| compound | symmetry | system | experiment | theory | remark | result |
|---|---|---|---|---|---|---|
| defect chalcopyrite cadmium gallium telluride(1 0 1) | - | - | - | r2SCAN+rVV10 | - | surface energy 0.48 J/m² |
| ScNi3Ge2 | P63/mmc | - | - | DFT-r2SCAN | - | volume 13.5 Å³ per atom |
| CuVP2S6 | P1 | - | - | r2SCAN+rVV10 | - | volume 19.3 Å³ per atom |
| CuS2 (copper disulfide) | Pa-3 | (2 0 1) face | - | DFT-r2SCAN | - | surface energy 0.43 J/m² |
| HfZr4C4(2 0 1) | C2/m | - | - | DFT-r2SCAN | - | work function 3.18 eV |
| MgIn2GeN4 | I-42m | - | - | DFT-r2SCAN | - | bulk modulus 149 GPa |
| Tl8S3I2 | C2/m | - | - | r2SCAN+rVV10 | - | magnetic moment 0.00 μB per atom |
| chalcopyrite lithium gallium telluride | - | - | band gap 2.31 eV (chalcopyrite) | DFT-HSE06 | - | calculated band gap 2.53 eV |
| SbAsS3 | Pnma | - | SbAsS3 (amorphous): optical gap 1.87 eV (film, 298 K, indirect allowed Tauc fit, after 532 nm laser illumination, optical transmission) | r2SCAN+rVV10 | - | calculated band gap 1.49 eV |
| double perovskite Ba2NiMoO6 | Fm-3m | - | - | r2SCAN+U | - | magnetic moment 0.00 μB per atom |
| Y3Pd | Pnma | - | - | linear response in LDA | - | largest Stoner factor 0.75 |
| Co3In2Sn2(0 1 0) | Immm | - | - | DFT-r2SCAN | - | surface energy 0.97 J/m² |
| CrB-type scandium monosilicide(1 1 1) | Cmcm | - | - | DFT-r2SCAN | - | work function 4.10 eV |
| Ta3Ge | I-4 | - | - | derived from r2SCAN and from the RPA on formation and cohesion (on r2SCAN's orbitals) | - | excess of the RPA's formation energy over the functional's 0.00 eV per atom |
| Se2I2 (diselenium diiodide) | Aea2 | - | - | r2SCAN+rVV10 | - | formation energy 0.01 eV per atom |
| NaPb2S3 | Immm | - | - | DFT-r2SCAN | - | formation energy -0.75 eV per atom |
| Sr2Ru3O8 | C2/m | - | - | PBE0 | - | calculated least direct gap 2.75 eV; density 5.64 g/cm³; energy above competing phases -24 meV/atom |
| β-VTeO4 | - | - | - | r2SCAN+DMFT at 600 K | - | magnetic ions' share of the states at the poorer edge of the gap by DMFT, taken as 0 if there is no gap or a wide band sets it 78 % |
| Co4Pt(1 2 1) | I4/m | - | - | DFT-r2SCAN | - | surface energy 2.00 J/m² |
| Ag2SiS3 | P21/c | - | - | r2SCAN+rVV10 | the crystal is unstable | energy to give off solid S 0.48 eV per S atom |
| Mg3RuO6 | R-3 | - | - | DFT-r2SCAN | - | formation energy -2.12 eV per atom |
| Y12Ni6Pb(1 0 0) | Im-3 | - | - | DFT-r2SCAN | - | surface energy 1.21 J/m² |
| Tb2Dy3S6 | C2/m | - | - | DFT-r2SCAN | - | formation energy -2.38 eV per atom |
| YMoO3 | Pnma | - | - | DFT-HSE06 | - | largest atomic moment 1.57 μB; magnetisation 0.00 T; lead of parallel spins over the best other order -123 meV per magnetic atom |
| Y2V2O7 | Fd-3m | - | - | DFT-r2SCAN | - | bulk modulus 211 GPa |
| Ca2SnGe2 | P4/mbm | - | - | r2SCAN+rVV10 | - | shear modulus 30.7 GPa; Young's modulus 77 GPa |
| pyrochlore lutetium stannate | - | - | - | DFT-r2SCAN | - | density 8.50 g/cm³; energy above competing phases -18 meV/atom; cohesive energy 5.98 eV/atom |
| TiTa2B2 | P4/mbm | - | - | r2SCAN, Reuss's bound at 300 K | - | Reuss bulk modulus at 300 K by r2SCAN 239.1 GPa |
| scheelite hafnium germanate | - | - | - | DFT-r2SCAN | - | formation energy -2.83 eV per atom |
| FeSi-type osmium monosilicide(2 2 1) | P213 | - | - | DFT-r2SCAN | may be polar | surface energy 2.54 J/m² |
| BaScO3(2 2 1) | Pm-3m | - | - | DFT-r2SCAN | - | surface energy 0.86 J/m² |
| Mg4VO5 | C2/m | element: V | - | PBEsol+U+V | - | mean U by linear response 5.97 eV; mean V to the ligands by linear response 0.87 eV; d share of the valence-band top by PBEsol+U+V 69 % |